Simulation summary

TiAlN2 (I41/amd), interstitial He, another low site, He next to 1 Al and 2 N, 0.95 Å from the nearest ideal Al site
functional: r²SCAN
closest He-Al contact: 1.48 Å
closest He-N contact: 1.83 Å